DFT results

| Crystal | Space group | System | Theory | Remark | Result | measured |
|---|---|---|---|---|---|---|
| Be3N | P-3m1 | - | DFT (r2SCAN) | - | D_calc 2.00 g/cc; energy of cohesion 4.32 eV atom⁻¹; density of states at the Fermi level 0.166 per eV per atom | - |
| Ta5N6(11-20) | P63/mcm | - | DFT (r2SCAN) | - | E_surf 2.34 J/m2 | - |
| CoYC2 | Amm2 | - | first-order quasi-harmonic phonons in HSE06 (with r2SCAN's k-mesh correction) | - | quasi-harmonic atomic volume at room temperature (HSE06) 11.90 Å³/atom; HSE06 share of the thermal expansion from γ > 0 modes offset by γ < 0 modes at room temperature 0.00 % | - |
| TlCu2SbS4 | Ama2 | - | hybrid DFT (HSE06) | - | ΔE_f -0.30 eV atom⁻¹ | - |
| IrRh2 | P63/mmc | - | DFT (r2SCAN) | - | K_0 315 GPa | - |
| DyMgNi4H6 | F-43m | - | DFT (r2SCAN) | 4f moments left out | maximum local moment m_max 0.53 μ_B; μ_0M_s 0.00 T; absolute value of the spin polarization at E_F 0.00 %; min(E_non-FM) − E_FM -14 meV per magnetic atom | - |
| BaPo | Fm-3m | - | hybrid DFT (HSE06) | - | calculated minimum direct energy gap 2.58 eV; calculated E_g (with SOC) 1.29 eV; D_calc 6.19 g/cc; decomposition energy ΔE_d (compound minus competing phases) -269 meV/atom | density 6.3 g/cm³ (halite type) |
| Sn2GeRuS4 | P1 | - | HSEsol | - | ΔE_f -0.52 eV atom⁻¹ | - |
| VTa3B8 | Fmmm | - | DFT (r2SCAN) | - | calculated band gap E_g 0.00 eV | - |
| MnF2(111) | Pbcn | - | DFT (r2SCAN) | - | E_surf 0.57 J/m2 | - |
| ScMo2C2H | Immm | - | DFT (PBEsol) | - | rigidity modulus 136 GPa; elastic modulus 338 GPa | - |
| Rb2Se2O7(001) | C2/c | - | DFT (r2SCAN) | - | E_surf 0.21 J/m2 | - |
| BiCoO5P | P21/c | - | HSE06, on the structure from r2SCAN+U | - | ε_inf 3.69 | - |
| ScLu2LaBa3O9 | I4mm | - | hybrid DFT (HSE06) | - | calculated minimum direct energy gap 3.73 eV | - |
| Mg2Hf6CN7 | Fm-3m | - | DFT (r2SCAN) | - | D_calc 11.18 g/cc; decomposition energy ΔE_d (compound minus competing phases) -5 meV/atom; energy of cohesion 6.91 eV atom⁻¹; density of states at the Fermi level 0.10 per eV per atom | - |
| FeSmCaO4 | Aem2 | wavelength: 193 | HSE06 with independent particles | - | optical absorption coefficient at 193 nm (HSE06 bands) 47.74 per μm; electronic dielectric constant ε_∞ (HSE06, IPA) 4.08; constringence from HSE06 hybrid-functional bands 26.0 | - |
| ordered InTe0.5Se0.5 | R3m | - | r2SCAN+rVV10 | - | rigidity modulus 14 GPa; elastic modulus 35 GPa | - |
| Mg13GeO12 | R-3m | - | DFT (r2SCAN) | - | D_calc 3.73 g/cc; decomposition energy ΔE_d (compound minus competing phases) 40 meV/atom; energy of cohesion 5.04 eV atom⁻¹; density of states at the Fermi level 0.02 per eV per atom | - |
| Tc2MoSi | P4/mmm | - | DFT (PBEsol) | - | rigidity modulus 92 GPa; elastic modulus 249 GPa | - |
| AlK5O4 | P21/c | - | DFT (r2SCAN) | - | rigidity modulus 17 GPa; elastic modulus 44 GPa | - |
| Bi4As4O11S | P-1 | - | DFT (r2SCAN) | - | ε_inf 6.03 | - |
| MgCaTe2 | P-3m1 | - | r2SCAN+rVV10 | - | V/N 28.9 Å³/atom | - |
| TlZnLaSr | F-43m | - | DFT (r2SCAN) | - | magnetic moment per atom 0.00 Bohr magnetons per atom | - |
| Li3Ba2NbN4 | C2/c | - | hybrid DFT (HSE06) | - | calculated band gap E_g 3.43 eV | - |
| MoGeAs | Cm | temperature: 300 | hybrid DFT (HSE06) | - | largest principal value of the lattice thermal conductivity tensor at room temperature (HSE06, phonon BTE) 22.92 W/m-K; average lattice thermal conductivity without isotope scattering at room temperature from the Boltzmann transport equation using HSE06 23.78 W/m-K; τ_4ph⁻¹/τ_tot⁻¹ for heat-carrying phonons at room temperature (HSE06, Boltzmann equation) 2.9 %; HSE06 BTE mean free path Λ_50 at 50% thermal conductivity accumulation at room temperature 72.7 nm; HSE06 lattice thermal conductivity in the a direction at room temperature from the phonon BTE 22.24 W/m-K; bb component of the lattice thermal conductivity tensor at room temperature (BTE with HSE06 force constants) 22.92 W/m-K | - |
| Al4RhSrSi2 | P4/mmm | - | DFT (r2SCAN) | - | ΔE_f -0.38 eV atom⁻¹ | - |
| Ge4O3Se5 | P2 | - | r2SCAN with the gap of HSE06, with independent particles | - | k (film, λ = 193 nm) 1.33; thin-film refractive index (n) at λ = 193 nm 2.27 | - |
| HfSi | Cmcm | - | DFT (r2SCAN) | - | D_calc 10.17 g/cc; decomposition energy ΔE_d (compound minus competing phases) -81 meV/atom; energy of cohesion 6.37 eV atom⁻¹; density of states at the Fermi level 0.219 per eV per atom | HfSi (FeB type, Pnma): density 10.27 g/cm³ |
| WYB4 | Pbam | gap: HSE06, wavelength: 285, thickness: 500 | r2SCAN with independent particles and HSE06's gap | - | difference in optical absorption threshold between polarizations 0.25 eV; absorption coefficient at 285 nm 89.79 per μm; theoretical maximum solar cell efficiency for a film 500 nm thick 9.7 %; high-frequency dielectric constant ε_∞ in the independent-particle approximation 28.30 | - |
| TeS2O8 | C2 | - | r2SCAN+rVV10 | - | ΔE_f -1.20 eV atom⁻¹ | - |
| Cu2In4Se7 | C2 | - | r2SCAN+rVV10 | - | magnetic moment per atom 0.00 Bohr magnetons per atom | - |
| AlTlTe2 | I-42d | - | HSE06+D3, of the electrons alone, at long wavelengths | - | birefringence δ 0.359; refractive index 2.904 | - |